r²SCAN run on In1 Ir1 Sm1 (space group Pnma) finished: shear modulus μ = 32 GPa, Young's modulus E = 88 GPa
r²SCAN run on aluminum sulfide (space group Cc) finished: shear modulus μ = 26 GPa, Young's modulus E = 63 GPa
r²SCAN run on Au2 C2 Ti3 (space group P6_3mc) finished: shear modulus μ = 71 GPa, Young's modulus E = 187 GPa
r²SCAN run on Cu1 H1 Rh3 (space group P-3m1) finished: shear modulus μ = 96 GPa, Young's modulus E = 253 GPa
r2SCAN+rVV10 run on Ga1 K1 Se4 Si1 (space group I222) finished: shear modulus μ = 13 GPa, Young's modulus E = 32 GPa
r²SCAN run on La2YSi2 (space group P4/mbm) finished: shear modulus μ = 45 GPa, Young's modulus E = 111 GPa
r²SCAN run on C1 In1 Ti1 V1 (space group P6_3mc) finished: shear modulus μ = 102 GPa, Young's modulus E = 247 GPa
r²SCAN run on Pd5 Pt1 Si2 Sn1 (space group Pm) finished: shear modulus μ = 49 GPa, Young's modulus E = 135 GPa